{"compound": "intermetallic Ti2TaCo3", "space_group": "P4/mmm", "method": "r2SCAN", "reflectance (450 nm) [%]": 52, "reflectance (550 nm) [%]": 48, "reflectance (633 nm) [%]": 48, "reflectance (650 nm) [%]": 48}
{"compound": "Sc4GaS2 (scandium gallium sulfide)", "space_group": "Cmcm", "method": "r2SCAN", "reflectance (450 nm) [%]": 40, "reflectance (550 nm) [%]": 47, "reflectance (633 nm) [%]": 50, "reflectance (650 nm) [%]": 49}
{"compound": "Ba2AuIn4Ge3", "space_group": "P-4m2", "method": "r2SCAN", "reflectance (450 nm) [%]": 57, "reflectance (550 nm) [%]": 57, "reflectance (633 nm) [%]": 56, "reflectance (650 nm) [%]": 56}
{"compound": "Y4Rh7As6 (yttrium rhodium arsenide)", "space_group": "Im-3m", "method": "r2SCAN", "reflectance (450 nm) [%]": 41, "reflectance (550 nm) [%]": 52, "reflectance (633 nm) [%]": 52, "reflectance (650 nm) [%]": 51}